First-principles data

MgHg$_{2}$Se$_{3}$ [Imm2], temperature: 300, doping: 20; scattering in proportion to the density of states in r2SCAN with spin-orbit coupling; thermopower at p = 10²⁰ cm⁻³ and T = 300 K with a scattering rate proportional to the density of states 70 μV K⁻¹